| compound | space group | method | magnetization M [μ_B/atom] |
|---|---|---|---|
| α-ThSi2-type LaGe2 | - | r²SCAN | 0.00 |
| BeZnSi2P4 | No. 82 | r²SCAN | 0.00 |
| sulvanite-type Cu3TaSe4 | No. 215 | HSEsol | 0.00 |
| Zr6ReBi2 | No. 189 | GGA-PBEsol | 0.00 |
| ordered Mg0.8Hg0.2S | No. 12 | r2SCAN+rVV10 | 0.00 |
| Zr4Co2In3Sn2 | Pbam | r²SCAN | 0.00 |
| Sc3AuO | I4/mcm | r2SCAN+rVV10 | 0.00 |
| ScHfSb | No. 129 | r2SCAN+rVV10 | 0.00 |
| K2SnBi | No. 11 | r²SCAN | 0.00 |
| MoNi8 | No. 139 | GGA-PBEsol | 0.00 |
| CsLiCrO4 | No. 14 | r²SCAN | 0.00 |
| Sc5Sb4Se | No. 166 | r2SCAN+rVV10 | 0.00 |
| YMgAu | No. 189 | r²SCAN | 0.00 |
| Li2CdSnS4 | No. 82 | r²SCAN | 0.00 |
| SrNi4O8 | No. 166 | r2SCAN+U | 0.00 |
| ordered InAs0.75P0.25 | No. 215 | r2SCAN+rVV10 | 0.00 |